{"formula": "non-crystalline InGaZnO4", "case": "O atom (neighbours Ga at 1.85 Å (which has 4 O), Ga at 1.95 Å (5 O), In at 2.11 Å (4 O); 2.51 Å from the defect) at an O vacancy (charge +1; the missing O was bonded to 3 In and 1 Ga; nearest metals In at 2.1 Å, In at 2.2 Å, In at 2.3 Å, Ga at 2.3 Å and Ga at 3.3 Å)", "xc": "r2SCAN", "remark": "a learned potential made the glass; it may ionize in a larger cell; this form is never the stable one in HSE06", "atomic s spin population ρ_s in the PAW sphere [electrons]": 0.007, "p-orbital spin population in the atom's PAW sphere [electrons]": 0.031}